Compound; Case; Functional; Remark; ⁷¹Ga NMR quadrupolar coupling parameter C_Q [MHz]; Quadrupole asymmetry parameter η
amorphous InGaZnO4 of low density (5.53 g/cm³); "Ga atom (neighbours O at 1.80, 1.82 and 1.95 Å; H at 1.59 Å; nearest metal Zn at 3.00 Å; 1.59 Å from the defect) at an O vacancy holding one H (charge -1; as H on metal; the missing O was bonded to 1 Ga and 2 Zn; nearest metals Ga at 1.8 Å, Zn at 2.1 Å, Zn at 2.6 Å, In at 2.9 Å and Ga at 3.1 Å)"; LAK on r²SCAN geometries; "such values missed their lab check; a learned potential made the glass; the structure isn't a minimum in HSE06; it may ionize in a larger cell; metals trap two of the electrons, and in HSE06 such forms are almost never as stable as charge +1; includes a lasting rearrangement of the glass"; 17.6; 0.28